rutile SnO2, vacancy–hydrogen defect pair (Va_Sn–H_i), charge -2, spin 1/2, about C1 symmetry, nucleus: Sn with 6 O at 2.05 to 2.08 Å, 4.0 Å from the atom with the most spin / HSE06 hybrid DFT (remark: the isotropic part lacks core polarization) / isotropic ¹¹⁹Sn hyperfine coupling a: 18.9 MHz / axial ¹¹⁹Sn hyperfine coupling b (A∥ = a + 2b): -0.34 MHz